Crystal	Case	Theory	Remark	Average bulk-based EA of the two surfaces [eV]
slab model of the monoclinic Hf0.5Zr0.5O2 (-101) surface (P21/c, free-standing, 8 cation layers)	1 NH3 adsorbed on each side of the slab per 35 Å² cell, alternating Hf and Zr cation planes	r²SCAN+rVV10	not checked against measurements; sensitive to the arrangement of H; the k-mesh can miss a band edge	1.35